Formula, Symmetry, Theory, Average volume per atom [Å3/atom]
trigonal CoAl2 intermetallic, P-3m1, EAM (force field), 13